First-principles data

| compound | symmetry | method | Hill shear modulus [GPa] | E_VRH [GPa] | highest Γ-point phonon frequency of the simulation cell [cm-1] | mixing energy relative to Ta4WRu and V4WRu in the P4/mmm structure [meV per atom] | isotropic Poisson ratio (VRH) | aggregate compressional wave velocity V_P [km/s] |
|---|---|---|---|---|---|---|---|---|
| TaV3WRu | Imm2 | PET-OMat-S (machine-learned potential) | 82.15 | 218.9 | 302.9 | 33.77 | 0.332 | 5.304 |